Calculated properties

Formula, Space group, Method, Result
ZnAu₂Hf, Fm3̄m, r2SCAN meta-GGA, number of electrons in occupied 5d states per Hf atom 3.4; occupied Hf 5d band centre relative to E_F -3.02 eV; number of electrons in occupied 5d states per Au atom 9.6; occupied Au 5d band centre relative to E_F -5.34 eV; number of electrons in occupied 3d states per Zn atom 10; occupied Zn 3d band centre relative to E_F -7.63 eV
Al₂PdCo, P4/mmm, r2SCAN meta-GGA, number of electrons in occupied 3d states per Co atom 8.0; occupied Co 3d band centre relative to E_F -2.07 eV; number of electrons in occupied 4d states per Pd atom 9.3; occupied Pd 4d band centre relative to E_F -4.22 eV; number of electrons in occupied 3p states per Al atom 2.3; occupied Al 3p band centre relative to E_F -4.37 eV
RhGd₂LiO₆, P2₁/c, r2SCAN meta-GGA, number of electrons in occupied 5d states per Gd atom 1.2; occupied Gd 5d band centre relative to E_F -3.51 eV; number of electrons in occupied 4f states per Gd atom 7.1; occupied Gd 4f band centre relative to E_F -3.15 eV; number of electrons in occupied 4d states per Rh atom 6.7; occupied Rh 4d band centre relative to E_F -4.41 eV
GaPdAc, P6̄m2, r2SCAN meta-GGA, number of electrons in occupied 6d states per Ac atom 2.0; occupied Ac 6d band centre relative to E_F -2.62 eV; number of electrons in occupied 5f states per Ac atom 0.4; occupied Ac 5f band centre relative to E_F -2.44 eV; number of electrons in occupied 4d states per Pd atom 9.2; occupied Pd 4d band centre relative to E_F -3.20 eV